## Mg2SiO4 in Fd-3m, Lu substituting for Mg, 1 in 8
r²SCAN results
M_tot per cell: 1 μ_B

## ordered BaMg2In0.5Ga1.5 in P-4m2, Li replacing Mg (LiMg) (site 2 of 3), substituted fraction x = 1/16
DFT-LDA results
N(E) within ~0.4 eV of EF: 0.660 states/eV per atom

## Y2BiO2 in I4/mmm, C replacing O (CO), substituted fraction x = 1/10
GGA-PBEsol results
N(E) within ~0.4 eV of EF: 0.311 states/eV per atom

## Ti3Ir4In in P4/mmm, Pb substituting for In, 1 in 4
PET-OMat-S (machine-learned potential) results
substitution energy: 1.39 eV